| Formula | Symmetry | Case | Method | Remark | Result |
|---|---|---|---|---|---|
| demicheleite-(Cl) (BiSCl) | Pnma | neutral antisite sulfur on the chlorine sublattice, simulation box of 24 atoms | LDA | - | cell spin magnetic moment 1 Bohr magnetons; largest single-site spin moment (m_max) 0.361 Bohr magnetons |
| spinel CdIn2O4 | Fd-3m | neutral O vacancy, 28-atom cell, from the pure elements | r2SCAN | doubtful: it includes the strain energy of another functional's geometry | formation enthalpy 4.2 eV |